When orthorhombic PdSc₃ (Cmcm, #63) is calculated with PBEsol, the heat of formation is -0.44 eV atom⁻¹.
We ran r2SCAN on monoclinic Ni₃Ta and found that its heat of formation is -0.33 eV atom⁻¹.
When triclinic C₂₄H₂₀ClNO₂Te₂ (P-1, #2) is calculated with rev-vdW-DF2 (remark: doubtful: it includes the strain energy of another functional's geometry), the heat of formation is -0.02 eV atom⁻¹.
When trigonal Bi₂PrZn₃ (P-3m1, #164) is calculated with MACE-MPA-0 (machine-learned potential), the heat of formation is -0.21 eV atom⁻¹.
When In3Al2AsSb4 (Imm2) is calculated with PBEsol, the heat of formation is -0.11 eV atom⁻¹.
We ran LDA on trigonal WInLaO₆ (P312, #149) (remark: doubtful: it includes the strain energy of another functional's geometry) and found that its heat of formation is -2.69 eV atom⁻¹.
We ran LAK on orthorhombic Al₂CoTeO₈ (Cmmm, #65) (remark: doubtful: it includes the strain energy of another functional's geometry) and found that its heat of formation is -2.10 eV atom⁻¹.
When Ga4NbO8 (C2/m) is calculated with SevenNet-0 (machine-learned potential), the heat of formation is -2.01 eV atom⁻¹.